Calculated properties

[HSE06] Ga vacancy near the interface of SiO2 on the polar faces of GaN, 3.9 Å inside GaN from its N-polar (000-1) interface with SiO2 (interface 2), bonded to 4 N (remark: one site in one model; this method missed its lab check): thermodynamic charge-state transition energy (0/-1) from the valence band top of GaN = 1.31 eV, depth of the (0/-1) level below the GaN conduction band minimum = 1.90 eV, Fermi level above the amorphous SiO2 VBM at which charge states 0 and -1 have equal formation energy = 2.37 eV, E_CBM(a-SiO2) − ε(0/-1) = 5.10 eV, thermodynamic charge-state transition energy (-1/-2) from the valence band top of GaN = 1.77 eV, depth of the (-1/-2) level below the GaN conduction band minimum = 1.44 eV